Calculated properties

With DFT (r2SCAN), we obtain for a (001)-oriented Ti<sub>3</sub>Zn<sub>2</sub>N surface (space group P4<sub>1</sub>32) (film thickness 5.1 Å) a WF of 3.71 eV. With DFT (r2SCAN), we obtain for a (11-20)-oriented 3R-CaGe<sub>2</sub> surface (film thickness 7.9 Å) a WF of 3.64 eV. With DFT (r2SCAN), we obtain for a (001) film of In6GaBi2 (about 8 Å thick (on the ordered crystal's own axes), with Mg for the outermost In) a WF of 3.55 eV. With HISS, we obtain for a (110)-oriented MoRu<sub>2</sub>Ni<sub>2</sub> surface (space group I4mm) (film thickness 7.4 Å) a WF of 4.67 eV. Calculations on a (110)-oriented Ca<sub>2</sub>LaY surface (space group P4mm) (film thickness 7.9 Å) with DFT (PBEsol) yield a WF of 2.88 eV. With r²SCAN+SOC, we obtain for a (11-20)-oriented CaPtAs surface (space group P-6m2) (film thickness 8.4 Å) a WF of 3.90 eV. With r²SCAN+D3(BJ), we obtain for a (10-10)-oriented Hf<sub>5</sub>In surface (space group P-62m) (film thickness 14.1 Å) a WF of 3.19 eV. Calculations on a (001)-oriented ZrMoGe surface (space group Pnma) (film thickness 4.1 Å) with vdW-DF2 yield a WF of 3.97 eV. With optB88-vdW, we obtain for the (100) surface of Au4InSnSb2 (space group I4/mmm) (5.6 Å film) a WF of 4.65 eV. Calculations on a (101) surface slab of W<sub>2</sub>Cr (~12 Å slab cut parallel to {310} of the cubic parent structure, with Si occupying the outermost W sites) with HISS yield a WF of 4.74 eV. Calculations on Al substituting for Ge (next to 2 S and 4 Se) in a sheet of Sn2Ge2S3Se5 (1 in 4) with DFT (PBEsol) (remark: doubtful) yield a WF of 6.10 eV. With HSE12s, we obtain for a (001)-oriented Y<sub>2</sub>Ta<sub>2</sub>C<sub>3</sub> surface (space group C2/m) (film thickness 16.3 Å) a WF of 3.90 eV. Calculations on a (100)-oriented Nb<sub>2</sub>S surface (space group C2/m) (film thickness 13.6 Å) with r²SCAN+SOC yield a WF of 3.96 eV. Calculations on a (100) surface slab of Mn<sub>2</sub>Pt<sub>5</sub>Zn (thickness ≈ 8 Å, indexed as {110} in the underlying cubic cell) with hybrid DFT (HSE06) yield a WF of 4.54 eV. With DFT (PBEsol), we obtain for a (11-20)-oriented Co<sub>5</sub>Cu<sub>2</sub> surface (space group R-3m) (film thickness 4.9 Å) a WF of 4.51 eV. Calculations on the (0001) surface of Y2Pt6Si (space group R-3m) (5.8 Å film) with DFT (PBEsol) yield a WF of 4.89 eV. Calculations on the (11-20) surface of Sc3Zr (space group P-6m2) (8.1 Å film) with hybrid DFT (HSE06) yield a WF of 3.24 eV. Calculations on a (101)-oriented NbCu<sub>2</sub> surface (space group I4/mmm) (film thickness 10.5 Å) with HSE12s yield a WF of 4.32 eV. With MGGAC, we obtain for the (110) surface of TaPd (space group P4/nmm) (11.6 Å film) a WF of 4.66 eV. Calculations on a (10-11) surface slab of Fr<sub>2</sub>BiF<sub>6</sub> (≈8-Å-thick layer, indices in the ordered crystal's lattice basis) with DFT (PBEsol) yield a WF of 6.14 eV. With r²SCAN+rVV10, we obtain for the (100) surface of Ta3Ni4 (space group I4/mmm) (7.8 Å film) a WF of 4.14 eV. With DFT (PBEsol), we obtain for a (001) film of AuAg4 (about 10 Å thick ({100} on the underlying cubic axes), with Li for the outermost Ag) a WF of 2.94 eV. With rMS-RPBEl, we obtain for a (100)-oriented BaNiSi surface (space group P4/nmm) (film thickness 12.0 Å) a WF of 2.53 eV. With DFT (PBEsol), we obtain for a (110) surface slab of Ti<sub>2</sub>NbCo (slab thickness of about 8 Å, indexed in the ordered cell, Co atoms nearest the surface replaced with Fe) a WF of 4.19 eV. With HSE03, we obtain for a (101)-oriented Ti<sub>3</sub>Sb surface (space group I4/mcm) (film thickness 9.3 Å) a WF of 3.61 eV. With DFT (r2SCAN), we obtain for a (100)-oriented Pt<sub>4</sub>In surface (space group I4/m) (film thickness 12.5 Å) a WF of 5.04 eV. Calculations on a (110)-oriented Co<sub>2</sub>Pt<sub>2</sub>Ni<sub>7</sub> surface (space group C2/m) (film thickness 9.7 Å) with optPBE-vdW yield a WF of 4.80 eV. Calculations on a (001)-oriented RuBiAs surface (space group P2<sub>1</sub>/c) (film thickness 9.0 Å) with hybrid DFT (HSE06) yield a WF of 4.57 eV. Calculations on the (101) surface of Sr4SnP (space group P4/mmm) (13.1 Å film) with MS-B86bl yield a WF of 1.81 eV. With hybrid DFT (HSE06), we obtain for a (11-20)-oriented Pt<sub>2</sub>CuZn surface (space group R-3m) (film thickness 4.1 Å) a WF of 4.82 eV. With DFT (LDA), we obtain for a (10-10)-oriented Sc<sub>3</sub>Ga<sub>4</sub>Ge<sub>2</sub> surface (space group P-62m) (film thickness 5.9 Å) a WF of 3.65 eV. Calculations on the (100) surface of Co4Pt5Ni4 (space group I4/m) (9.4 Å film) with DFT (r2SCAN) yield a WF of 4.73 eV.